Simulation summary

crystal & space group & case & theory & result \\
\hline
O$_{6}$ScY$_{3}$ & Ia-3 & Y vacancy & r2SCAN with HSE06 band edges & ZPL position for electron capture by a center of charge -2 3.40 eV; reorganization energy for electron capture by the q = -2 defect 1.19 eV; average phonon energy ⟨ħω⟩ for electron trapping at a defect of charge -2 50 meV; lower-bound estimate of the Huang–Rhys parameter S for electron trapping in charge state -2 23.7; classical barrier for electron capture by multiphonon emission at a center of charge -2 1.03 eV; luminescence peak if a centre of charge -2 captures an electron radiatively 2.21 eV \\
(010) F$_{12}$MnSb$_{2}$ surface & P-1 & terminated by a half-occupied layer of F, with Sb, a half-occupied layer of F and Mn beneath & r2SCAN+U+rVV10 & isotropic surface stress f (tensile positive) 0.1 N/m \\